First-principles data

| compound | space group | case | functional | workfunction [eV] |
|---|---|---|---|---|
| cubic SrBi3(111) | No. 221 | 8.6 Å film | revPBE+D3(BJ) | 3.46 |
| NbWS4 | Pm | sheet, 2 layers | PW91 | 5.99 |
| TiSi2 | - | (010)-oriented film, about 10 Å thick | PBE | 4.61 |
| Nb2SC MAX phase(11-20) | - | 6.5 Å film | r2SCAN | 4.00 |